Computed values

[LDA] MgSc2MoO6 (R3), neutral Sc interstitial, 40-atom cell: total magnetic moment per cell = 9 μ_B, max. atomic spin moment ms = 1.176 μ_B
[r²SCAN] clinoenstatite-type MgGeO3, molybdenum replacing magnesium (site 2 of 2), 8.33% Mo-doped (remark: doubtful: the moment doesn't fit the electron count, so bands are partly filled on this k-mesh): total magnetic moment per cell = 3 μ_B, max. atomic spin moment ms = 1.948 μ_B
[AK13] orthorhombic perovskite BaTiO3, chromium replacing titanium, 1 of 8 replaced: total magnetic moment per cell = 1.999 μ_B, max. atomic spin moment ms = 2.049 μ_B
[rVV10] epsilon-InSe, iron replacing selenium (site 1 of 2), 1 of 16 replaced: total magnetic moment per cell = 2 μ_B, max. atomic spin moment ms = 2.552 μ_B
[vdW-DF-cx] SnSi2N4 (Cc), C substituting for N (site 2 of 4), 1 in 16: total magnetic moment per cell = 1 μ_B, max. atomic spin moment ms = 0.516 μ_B
[PBEsol] Rb2CdSe2O6 (R-3m), bismuth replacing selenium, 1 of 6 replaced: total magnetic moment per cell = 1 μ_B, max. atomic spin moment ms = 0.227 μ_B
[LDA] MgZn2O3 (P21/m), lithium replacing zinc (site 2 of 2), 1 of 8 replaced (remark: doubtful: the moment doesn't fit the electron count, so bands are partly filled on this k-mesh): total magnetic moment per cell = 0.607 μ_B, max. atomic spin moment ms = 0.070 μ_B
[PBEsol] LiAgAl2Se4 (I-4), neutral aluminum vacancy (site 2 of 2), simulation box of 32 atoms (remark: doubtful): total magnetic moment per cell = 0.260 μ_B, max. atomic spin moment ms = 0.023 μ_B
[r²SCAN] In3GaAl3N7 (Cm), carbon replacing nitrogen (site 7 of 7), 1 of 21 replaced: total magnetic moment per cell = 1 μ_B, max. atomic spin moment ms = 0.388 μ_B
[r2SCAN+rVV10] WSe2 (P-6m2), neutral tungsten vacancy (site 2 of 3), simulation box of 36 atoms (remark: doubtful: the moment doesn't fit the electron count, so bands are partly filled on this k-mesh): total magnetic moment per cell = 0.629 μ_B, max. atomic spin moment ms = 0.087 μ_B
[SOGGA] BeLa3LuS7 (P63), Sb substituting for S (site 1 of 3), 1 in 14: total magnetic moment per cell = 0.943 μ_B, max. atomic spin moment ms = 0.224 μ_B
[BEEF-vdW] FrNaH2 (P4/nmm), neutral H interstitial, 32-atom cell (remark: doubtful: the cell's symmetry or starting geometry may have kept it from a lower structure): total magnetic moment per cell = 1 μ_B